Computed values

ZrHf₂Se₃Te₃ (space group Cm, #8) by PBE+D3(BJ) -> near-Fermi-level density of states (DOS, window half-width ≈ 0.4 eV) 0.239 states/eV per atom
BiTl₂SbTe₄ (space group P-1, #2), Zn atom occupying a Tl lattice site (Zn_Tl), 1 in 8 by PW91 (remark: doubtful: it includes the strain energy of another functional's geometry) -> substitution energy 1.3 eV
MoHf (space group Cmmm, #65), (0 1 0) surface, 9.8 Å film by rev-vdW-DF2 (remark: doubtful: it includes the strain energy of another functional's geometry) -> E_surf 1.9 J/m2
AgLaO₂ (space group P6₃/mmc, #194), (11-20) surface, 9.6 Å film by HSEsol -> calculated VBM–CBM gap 3.6 eV